Simulation summary

Q: What does r²SCAN give for the (110) surface of YMoN3 (yttrium molybdenum nitride) (P21/m) (8.9 Å slab)?
A: The computed direct gap Eg,dir is 1.710 eV.

Task: estimate the HSE06 result for the (11-20) surface of ZnInAsSe (R3m) (16.7 Å slab).
Answer: computed direct gap Eg,dir 1.536 eV

Q: What does HSE06 give for the (001) surface of Pb4CdS5 (lead cadmium sulfide) (Immm) (10.3 Å slab)?
A: The computed direct gap Eg,dir is 0.782 eV.

Q: What does HISS give for RhPCl2 (P3m1)?
A: The computed direct gap Eg,dir is 4.058 eV.

Q: What does HSE06 give for the (11-20) surface of Cd2Zn2Se3Te (R3m) (6.3 Å slab)?
A: The computed direct gap Eg,dir is 2.375 eV.

Q: What does HISS give for Ag2SeO4 (Fddd)?
A: The computed direct gap Eg,dir is 3.478 eV.

Q: What does HISS give for AuCoO2 (gold cobalt oxide) (R-3m)?
A: The computed direct gap Eg,dir is 2.847 eV.

Q: What does HSE06 give for the (010) surface of Cs2SrPb2Se4 (cesium strontium lead selenide) (C2/m) (8.6 Å slab)?
A: The computed direct gap Eg,dir is 2.527 eV.

Task: estimate the HISS result for the (101) surface of Ba3In2O4S2 (I4/mmm) (8.4 Å slab).
Answer: computed direct gap Eg,dir 2.099 eV

Task: estimate the PBEsol result for the (100) surface of Ba2AgSbO6 (I4/m) (5.6 Å slab).
Answer: computed direct gap Eg,dir 0.201 eV

Q: What does HSEsol give for the (100) surface of Cs2NiH4 (cesium nickel hydride) (I4/mmm) (9.1 Å slab)?
A: The computed direct gap Eg,dir is 2.674 eV.

Q: What does HISS give for YInV2O8 (yttrium indium vanadium oxide) (I-4m2)?
A: The computed direct gap Eg,dir is 5.049 eV and the directional harmonic mean hole mass ⟨1/mh*⟩⁻¹ is 3.824 m_e.